Compound; Space group; Case; Method; Remark; Result
1T-zirconium disulfide; -; missing Zr atom; r2SCAN+rVV10 with HSE06 band edges; -; "zero-phonon energy for hole capture at a centre of charge -4 0.88 eV; relaxation energy for hole capture in charge state -4 0.24 eV; PL peak position for radiative hole capture by the -4 charge state 0.63 eV; emission linewidth at 300 K for hole capture by the -4 charge state 0.26 eV"
thallium bismuth sulfide; R-3m; Pb substitutional on Tl, in the growth that favours it most; r2SCAN+rVV10 with HSE06 band edges; -; defect formation energy at mid-gap 0.02 eV
cesium tetrabromoaluminate(001) slab; Pnma; outermost layer Br, subsurface Br and CsBr2, from the bulk band edges; hybrid DFT (HSE06); -; ionization potential (IP) 8.06 eV
CdHgTe2(001) slab; P-4m2; outermost layer half a plane of Hg, subsurface Te, from the bulk band edges; hybrid DFT (HSE06); -; electron affinity 4.61 eV
Ca5As3; P63/mcm; neutral Ca vacancy, site 4d at 1/3 2/3 0, Ca-rich; r2SCAN+rVV10; -; energy of formation 1.50 eV
Al5Rh4Ru(110) slab; P4/mmm; outermost layer Al5Rh4Ru, subsurface Al5Rh4Ru; DFT (r2SCAN); -; electron work function 4.83 eV
BeZn3S4; I-42m; Zn-on-S antisite defect; r2SCAN with HSE06 band edges; -; "zero-phonon energy for hole capture at a centre of charge 0 2.15 eV; relaxation energy for hole capture in charge state 0 0.80 eV; average vibrational quantum for hole capture by a center of charge 0 27 meV; classical hole capture barrier from the configuration coordinate diagram (initial charge 0) 0.57 eV; PL peak position for radiative hole capture by the 0 charge state 1.35 eV; emission linewidth at 300 K for hole capture by the 0 charge state 0.50 eV"
Sr3V2O8; R-3m; (0001) surface, ending in Sr over 3 O; DFT (r2SCAN); -; mean in-plane tensile surface stress 1.0 N/m
RhBa6O2; C2/m; -; r2SCAN+rVV10; -; E_f -1.26 eV/atom
Mn23C6; Fm-3m; C/Mn site exchange, charge: 0; DFT (r2SCAN); ends as another defect, in which an exchanged atom lies far from the site that it was given; energy required to interchange two atoms on nearby lattice sites 4.01 eV
strontium hexaaluminate (SrAl12O19); -; (10-12) surface plane, outermost layer half a plane of Al, subsurface AlO; DFT (r2SCAN); -; mean in-plane tensile surface stress -0.8 N/m
InY4S2(130) slab; Cmcm; outermost layer In, subsurface Y; r2SCAN+rVV10; -; out-of-plane displacement of outer indium atoms (positive away from the slab centre) 0.01 Å
yttrium metaborate(010) slab; Ibam; outermost layer B, subsurface O; DFT (r2SCAN); -; surface energy 0.63 J m⁻²
MgBeS2; I-42d; Al on Be's site, in the growth that favours it most; r2SCAN with HSE06 band edges; -; "defect formation energy of the +1 charge state for EF at the valence band edge -2.66 eV; defect formation energy of the 0 charge state for EF at the valence band edge 1.42 eV; defect formation energy of the -1 charge state for EF at the valence band edge 5.61 eV"
SRO(11-1) slab; P21/m; outermost layer O, subsurface O and Ru; DFT (r2SCAN); -; "height of occupied surface states above the valence-band maximum (VBM) 0.32 eV; energy of the lowest unoccupied surface state below the CBM 0.10 eV; mean in-plane tensile surface stress 0.6 N/m"
cubic zirconium(IV) nitride; -; N interstitial, in equilibrium with the phases into which the crystal would decompose; r2SCAN with HSE06 band edges; further charges may be stable; defect formation energy at mid-gap 3.67 eV
Cd3Mg2Se5; I-4m2; Se interstitial; hybrid DFT (HSE06); -; "E(+2/+1) - E_VBM 0.12 eV; E_CBM - E(+2/+1) 2.13 eV; E(+1/0) - E_VBM 0.45 eV; E_CBM - E(+1/0) 1.81 eV"
IrLaGe3(001) slab; I4mm; outermost layer La, subsurface Ge; DFT (r2SCAN); -; electron work function 2.61 eV
alpha-alumina; -; C–Ge complex (C(Al)–Ge(Al)); hybrid DFT (HSE06); "C_Al–Ge_Al(-3) has rearranged away from the named sites; the host may rearrange around C_Al–Ge_Al(-3); C_Al–Ge_Al(-4) can rearrange into a lower defect; C_Al–Ge_Al(-4) has rearranged away from the named sites; the host may rearrange around C_Al–Ge_Al(-4); C_Al–Ge_Al(-4) may not be converged"; "E(-3/-4) - E_VBM 6.59 eV; E_CBM - E(-3/-4) 1.51 eV"
BaNbS3; P63/mmc; (11-20) surface, ending in half a plane of S over BaNbS; DFT (r2SCAN); -; out-of-plane displacement of outer sulfur atoms (positive away from the slab centre) -0.06 Å
ZnBeSi2P4; I-4; Al substitutional on Zn, in the growth that favours it most; r2SCAN with HSE06 band edges; -; defect formation energy at mid-gap -0.07 eV
Ga2IrRhSr(001) slab; I-4m2; outermost layer Sr, subsurface Ga; DFT (r2SCAN); -; electron work function 2.29 eV
indium tellurate; P321; Cr substitutional on In, site 3f at 0.71 0 0.5; r2SCAN with HSE06 band edges; further charges may be stable; emission linewidth at 300 K for hole capture by the 0 charge state 0.55 eV
1T-hafnium disulfide; P-3m1; Ta substitutional on Hf, in the growth that favours it most; r2SCAN+rVV10 with HSE06 band edges; further charges may be stable; defect formation energy at mid-gap 0.28 eV